According to r2SCAN, Sn at the Σ9 symmetric tilt grain boundary with [1-10] tilt axis and (221) habit plane in fcc Au (A = 0.77 nm² per solute) (remark: not checked against measurements) has a solute energy at the most stable free-surface site on either side of the fracture, relative to substitutional solution in bulk Au (negative = segregates) of -1.00 eV.